Computed values

When an F atom (bonded to Mo, and to 2 La of the surface) of intact adsorbed MoF6 on hydroxyl-covered hexagonal La2O3(0001) bearing 10.0 OH groups per square nanometer (coverage = 0.83/nm2) is calculated with r²SCAN on r²SCAN+rVV10 geometries (remark: one of several forms of this termination; the surface is metastable, as it has a lower form; a bond of the surface opens; a little less sure, as it converged slowly), the q_Bader(F) with the core hole (hole charge included) is -0.02 e and the screening electrons gained by the adsorbate with the core hole (Bader count, which overstates charge transfer) is 0.18. When an F atom (in F5W; bonded to W; F-W 1.89 Å) of the adsorbed product of the step O-H* + WF6 → O-WF5* + HF on surface-hydroxylated bixbyite-structured In2O3(111) bearing 3.4 bridge-bonded OH per nm² (coverage = 0.56/nm2) is calculated with r²SCAN on r²SCAN+rVV10 geometries (remark: the product may have lower forms), the Bader charge on F in the ground state is -0.63 e. We ran r²SCAN on r²SCAN+rVV10 geometries on an F atom (bonded to W; F-W 1.82 Å) of intact adsorbed WF6 on monoclinic HfO2(-111) fluorinated to 18.3 F atoms/nm² (coverage = 0.76/nm2) (remark: the surface is metastable, as it has a lower form; a bond of the surface opens; less sure, as electrons probably drifted into a level that the hole pulls down) and found that its q_Bader(F) with the core hole (hole charge included) is 0.08 e and its screening electrons gained by the adsorbate with the core hole (Bader count, which overstates charge transfer) is 0.08. When a H_i-F_O pair in romarchite (tin(II) oxide) (charge 0, atom: F with 2 Sn at 2.15 Å and 2 O at 2.78 Å, part of the defect) is calculated with r2SCAN meta-GGA, the ground-state Bader charge of F is -0.83 e. We ran r2SCAN meta-GGA on a F_O-B_Mg pair in periclase (magnesium monoxide) (charge 0, atom: F with 3 Mg at 1.86 to 1.98 Å, part of the defect) and found that its ground-state Bader charge of F is -0.94 e. When an F atom (bonded to Al of the surface; the higher in binding energy of 2 such) of reacted hexafluorobutadiene (split into 3 × F (on Al) and C4F3 (on Al and N)) on bare AlN (10-10) substrate (coverage = 1.08/nm2) is calculated with r²SCAN on r²SCAN+rVV10 geometries (remark: other products may be lower), the Bader charge on F in the ground state is -0.86 e, the q_Bader(F) with the core hole (hole charge included) is -0.01 e and the screening electrons gained by the adsorbate with the core hole (Bader count, which overstates charge transfer) is 0.16.